Computed values

Within r²SCAN+rVV10, Mo(CO)6 adsorbed on a full inhibitor layer of 1,2,4-triazole (bound by triazole → C2H3N3*; 2.7 per nm²), less one molecule per cell, on bare tungsten(110) (1.48 nm² surface unit cell) is found to have a shortest distance from the molecule's C to the surface's W of 2.04 Å, a height of the precursor's Mo above the undisturbed layer's top heavy atom of 0.3 Å and a net Bader charge of the adsorbed molecule of -2.79 e.
Within r²SCAN, a Zn atom (bonded to 4 O; 3.17 Å from the defect) at an O vacancy holding two H (charge +2; as one H on metal and a hydroxyl; the missing O was bonded to 1 In, 1 Ga and 2 Zn; nearest metals Ga at 1.9 Å, Zn at 2.1 Å, Zn at 2.5 Å, In at 2.6 Å and Ga at 3.5 Å) in amorphous InGaZnO4 (cooled at 3 K/ps) (remark: such values missed their lab check; a learned potential made the glass; includes a lasting rearrangement of the glass) is found to have a quadrupole coupling C_Q of ⁶⁷Zn of -32.2 MHz and a field-gradient asymmetry η of 0.89.
Within RPBE//r²SCAN+rVV10, the etch step (*O)SiF3 + NH3(g) → *OH + SiF3(NH2)(g) (NH3 breaking the last Si-O back bond; once the site has reacted with 1 HF) on geminal-silanol-terminated α-quartz SiO₂(0001) (9.7 OH nm⁻²) (1.44 nm² supercell) (remark: r2SCAN+rVV10 missed its lab check on barriers; a higher saddle may lie on the way) is found to have an activation barrier (from the adsorbed state) of 1.11 eV, a transition-state energy (relative to the separated reactants) of 0.60 eV and a reverse barrier (from an intermediate) of 0.68 eV.
w-ZnO:Mg with Mg at 16.7% of cation sites (σ = 0, single SQS configuration, Zn₄₀Mg₈O₄₈) was studied in HSE (remark: not checked against measurements), where its lattice constant a equals 3.252 Å and its lattice constant c equals 5.203 Å.
dissociative electron ionisation of an isolated AlHFCl molecule into AlFCl⁺, atomic hydrogen and 2 outgoing electrons was studied in r²SCAN-D4//ωB97X-D3(BJ) (remark: not checked against measurements), where its thermochemical threshold energy at 0 K equals 11.76 eV.
An Er_Hf center in monoclinic HfO₂ was studied in r²SCAN, where its distance from the Er atom to its nearest neighbour, O (charge 0) equals 2.14 Å and its displacement of the Er atom from the lattice site (charge 0) equals 0.11 Å.
H at an interstitial site in a-Ga₂O₃ was studied in HSE06 (relaxed in HSE06) (remark: a learned potential made the glass; not checked against measurements; in r2SCAN it would probably ionise first at some sites), where its standard deviation over sites of the lowest single-hop barrier (charge -1, H moves among the metals) equals 0.46 eV.
gaseous SF5Br (name: bromopentafluorosulfur) was studied in binary-encounter-Bethe (BEB) theory on Hartree-Fock orbitals with an ωB97M-V threshold (remark: not checked against measurements), where its electron-impact ionization rate coefficient (Maxwellian electrons, kT = 2 eV) equals 1e-16 m³/s, its electron-impact ionization rate coefficient (Maxwellian electrons, kT = 3 eV) equals 1e-15 m³/s, its electron-impact ionization rate coefficient (Maxwellian electrons, kT = 5 eV) equals 7.9e-15 m³/s and its electron-impact ionization rate coefficient (Maxwellian electrons, kT = 10 eV) equals 5e-14 m³/s.
Within harmonic transition-state theory on rev-vdW-DF2, loss of one H atom from adsorbed HCN to the surface, forming CN* and H*, on Al-terminated Al₃Ta(110) (remark: this method missed its lab check on barriers) is found to have a log10 of the forward rate constant in s⁻¹ (200 °C) of 3.0, a log10 of the forward rate constant in s⁻¹ (300 °C) of 4.9, a log10 of the forward rate constant in s⁻¹ (400 °C) of 6.2, a log10 of the backward rate constant in s⁻¹ (300 °C, per site at unit coverages) of 7.8 and a log10 of the reaction probability per collision from the gas (300 °C) of -0.9.
Within PBEsol (partly with r²SCAN force constants) + T-matrix and Boltzmann transport, Se on C's site in 3C-SiC in F-43m (charge +1, 1 unpaired electron, no free-carrier scattering) (remark: the same calculation in r2SCAN missed its lab check on dopants that give free carriers; the defect's scattering is probably a little low; leaves out scattering by the defect's spin or reorientation; may not be converged in the phonon mesh) is found to have a threshold defect concentration (lowering the lattice thermal conductivity at 300 K by 10%) of 2.1e+18 cm⁻³ and a threshold defect concentration (lowering the lattice thermal conductivity at 300 K by 50%) of 5.4e+19 cm⁻³.
layered hexagonal Al₀.₇₅Sc₀.₂₅N alloyed with In (16.7% of the cation sublattice), flat layers imposed (σ = 0, single SQS configuration, Al₂₈Sc₁₂In₈N₄₈) was studied in r²SCAN (remark: not checked against measurements), where its lattice constant a equals 3.469 Å and its lattice constant c equals 4.410 Å.
The removal of one surface atom as RuF4(g) on F-covered Ru(0001) at a coverage of 11.9 F atoms/nm², starting from the clean surface (surface unit cell of 0.76 nm²) was studied in rev-vdW-DF2//r²SCAN+rVV10 (remark: not checked against measurements; an upper bound), where its removal energy (at the easiest site found, with any ligands taken from the surface) equals 5.11 eV.
Within r²SCAN+rVV10, Ge(100)-p(2×2) + 0.8 HCl/nm², adsorbed on the bare buckled-dimer surface (surface unit cell of 1.28 nm²) is found to have a mean Bader charge before the modification (surface Ge bonded to 1 Cl of the added atoms) of 0.10 e, a mean Bader charge after the modification (surface Ge bonded to 1 Cl of the added atoms) of 0.48 e, a mean length of the intact back bonds to Ge before the modification (surface Ge bonded to 1 Cl of the added atoms) of 2.528 Å and a mean length of the intact back bonds to Ge after the modification (surface Ge bonded to 1 Cl of the added atoms) of 2.475 Å.
The reaction N-H* + Ru(tmm)(CO)3 → N-Ru(CO)3(tmm·H)* (Ru(tmm)(CO)3 = tricarbonyl(trimethylenemethane)ruthenium) on amorphous Si2N2O with 1.7 NH2, 3.4 OH and 3.4 NH per nm² (1.18 nm² cell) was studied in optB88-vdW//r²SCAN+rVV10 (remark: not checked against measurements; its edge-sharing tetrahedra may be unusually reactive; one patch of a glass that a learned potential made; the slab has a lower form), where its reaction energy (from the separated reactants to the adsorbed products) equals 0.04 eV.
Within r²SCAN, a Ga atom (bonded to 4 O at 1.80 to 1.88 Å) in amorphous In-Ga-Zn oxide (In:Ga:Zn = 3:1:2) (defect-free, quenched sample 3) (remark: such values missed their lab check; a learned potential made the glass) is found to have a quadrupole coupling C_Q of ⁷¹Ga of 10.6 MHz and a field-gradient asymmetry η of 0.86.
Within r²SCAN, Ca_ad on Ca-terminated C15-Al₂Ca(111) (most stable rearrangement of the surface atoms found with 1×1 periodicity) (remark: this method missed its lab check on pure metals' adatoms; uses lower magnetic states in which it wasn't relaxed; this form of the face wouldn't be stable in equilibrium) is found to have a migration barrier of 0.33 eV and an activation energy of diffusion, formation plus migration (stoichiometric crystal at 300 °C) of 1.65 eV.
the aqueous cleavage of the Si-N bond of Si(NH2)F2-NHSiH3 (a cluster model of silicon nitride) by water (helped by H3PO4) (3 further explicit waters, etchant at 1 mol/L, an alternative to the lowest path found, associative path) was studied in LC-ωPBE-D3(BJ)/SMD//B3LYP-D4 (remark: this method missed its lab check; ωB97M-V's Si-N barriers are far below those from measured etch rates), where its Gibbs energy barrier at 25 °C (largest rise from the reactants or any minimum reached first) equals 53.6 kJ/mol.
Within r²SCAN, Mn substituting for Al at the Σ3 (112)[1-10] symmetric tilt grain boundary in CsCl-type NiAl (substituting for Al 3.6 Å from the boundary plane, one solute atom per 0.80 nm²) (remark: not checked against measurements) is found to have a segregation energy from a substitutional site in bulk NiAl (negative if bound) of -0.01 eV.
The reaction B-O + HF → B-F + H-O of one molecule with one B-O bond in borosilicate glass (BSG) with 4 B atoms per 15 Si atoms (Si₃₀B₈O₇₂ cell) (at one 1.37 Å bond picked for a low transition state, with the attacked B bonded to 3 O, and the leaving O to 1 B and 1 Si at an angle of 125° to the bond, in the product) was studied in r²SCAN+rVV10 (remark: the glass is a bond-switching model; the attacked bond doesn't fully break), where its distance from the attacked B to the leaving O equals 1.70 Å, its distance from the attacked B to the molecule's F equals 1.38 Å, its distance from the molecule's F to the transferred H equals 2.17 Å and its distance from the leaving O to the transferred H equals 0.97 Å.
The reaction SiH4(g) + Cl* → H* + SiH3Cl(g) (exchange with a surface group; the two bonds swap partners) at a surface Si atom on Si(001) surface with a 2×1 surface unit cell and Cl termination (surface cell area 2.36 nm²) was studied in ωB97M-V//r²SCAN+rVV10 (remark: not checked against measurements), where its adsorption energy before reaction (negative if bound) equals -0.16 eV, its reaction energy (from the separated reactants to the separated products) equals -0.02 eV and its reaction energy (from the separated reactants to the adsorbed products, before desorption) equals -0.09 eV.
An isolated [100] nanowire with a diameter of 0.8 nm, made of MoSi₂ in I4/mmm (longitudinal transport at 300 K, one 12-atom Mo₄Si₈ unit per period, from projections onto atom-centered spheres) was studied in r²SCAN (remark: another spin state competes), where its share of the ballistic conductance (on the undercoordinated atoms) equals 98.0 %.
Within scalar-relativistic Hartree-Fock, a single gas-phase pair of neutral Xe and Tl atoms (lowest electronic state found, head-on collision, vs. center-of-mass energy) (remark: not checked against measurements) is found to have a distance of closest approach (at 300 eV) of 1.061 Å, a distance of closest approach (at 1000 eV) of 0.792 Å and a distance of closest approach (at 3000 eV) of 0.579 Å.
Within rev-vdW-DF2, the reaction Al(EtCp)* → Al* + (EtCp)* on Al/Co-terminated CoAl(110) (remark: this method missed its lab check; DFT didn't follow the whole path) is found to have an activation barrier from the adsorbed reactant of 0.97 eV and an energy of the transition state relative to the gas-phase reactant of -2.24 eV.
The initial uptake of Mo(C6H6)2 after the inhibitor acetic acid (100 Pa; a full layer wherever it stays) on bare W(110) versus amorphous Si3N4 with 4.3 NH2 and 4.3 NH per nm² (precursor at 10 Pa) was studied in transition-state theory on optB88-vdW//r²SCAN+rVV10 (no better than guessing on published processes) (remark: r2SCAN+rVV10 missed its lab check on sticking probabilities; first steps on ideal surfaces, not a film's selectivity; one patch of a glass that a learned potential made; the slab has a lower form; this approach missed its lab check on selectivity; uptake on Si3N4 is rough; uptake on W(110) is rough), where its log10 of the uptake rate on W(110) over that on Si3N4 (250 °C) equals -9.8 and its log10 of the uptake rate on W(110) over that on Si3N4 (350 °C) equals -8.8.